Computed values

Formula  System  Theory  Remark  Log10 of the rate constant in cm³ molecule⁻¹ s⁻¹ (100 °C, high-pressure limit)  Log10 of the rate constant in cm³ molecule⁻¹ s⁻¹ (200 °C, high-pressure limit)  Log10 of the rate constant in cm³ molecule⁻¹ s⁻¹ (300 °C, high-pressure limit)  Log10 of the rate constant in cm³ molecule⁻¹ s⁻¹ (400 °C, high-pressure limit)
gas-phase reaction MoH2Cp2 + Si(OH)(NH2)3 → MoH2(OSi(NH2)3)Cp + CpH  second reactant: a molecular model of a silanol on nitride; surface modeled: silicon nitride  transition-state theory with Eckart tunneling on ωB97M-V//ωB97X-D3(BJ)  not checked against measurements; another of the model's groups binds in the highest saddle, which may lie too low; part of the path wasn't followed, so the barrier may be higher  -37.6  -33.1  -30.2  -28.1
HfCl2F2 + HF → HfClF3 + HCl (gas-phase protonolysis)  -  transition-state theory with Eckart tunneling on r2SCAN-D4//ωB97X-D3(BJ)  the same calculation in ωB97M-V missed its lab check on rates; overstated, as the saddle lies below the reactants  -10.1  -10.6  -11.0  -11.3
In(CH3)2F + HF → In(CH3)F2 + CH4 (gas-phase protonolysis)  -  transition-state theory with Eckart tunneling on r2SCAN-D4//ωB97X-D3(BJ)  the same calculation in ωB97M-V missed its lab check on rates  -14.6  -14.2  -13.9  -13.7
RhClI2 + HI → RhI3 + HCl (gas-phase protonolysis)  -  transition-state theory with Eckart tunneling on CCSD(T)//ωB97X-D3(BJ)  the same calculation in ωB97M-V missed its lab check on rates; a ground state's spin is unsure; overstated, as the saddle lies below the reactants; its basis overbinds saddles with such heavy atoms, so the barrier is probably too low  -9.7  -9.8  -10.2  -10.6